First-principles data

compound, case, functional, remark, result
"fluorinated monoclinic HfO2(-111), with 18.3 F per nm²", "S atom (bonded to H and C, and to Hf of the surface) of intact adsorbed BuSH, coverage 0.76 per nm²", r2SCAN ΔSCF on r2SCAN+rVV10 geometries, "not checked against measurements; the surface is metastable, as it has a lower form; a bond of the surface opens", core-level S 2p3/2 binding-energy shift (relative to S bonded to H and C in gaseous BuSH) 0.68 eV; initial-state part of the S 2p3/2 shift (relative to S bonded to H and C in gaseous BuSH) 2.14 eV; final-state (screening) part of the S 2p3/2 shift (relative to S bonded to H and C in gaseous BuSH) -1.46 eV
uncovered (0001) face of cobalt, "S atom (bonded to H and C, and to 2 Co of the surface) of intact adsorbed BuSH, coverage 1.19 per nm²", PBEsol ΔSCF on r2SCAN+rVV10 geometries, "not checked against measurements; at best metastable, as a reacted form is lower", "core-level S 2p3/2 binding-energy shift (relative to S bonded to H and C in gaseous BuSH, after adding the adsorbate-free surface's work function) -0.21 eV"
bare β-Ga2O3 (010) surface, "S atom (bonded to H and C, and to Ga of the surface; donating an H bond to O) of intact adsorbed EtSH, coverage 0.73 per nm²", PBEsol ΔSCF on r2SCAN+rVV10 geometries, "not checked against measurements; the surface is metastable, as it has a lower form; at best metastable, as a reacted form is lower", ΔBE(S 2p3/2) vs. S bonded to H and C in EtSH(g) 0.41 eV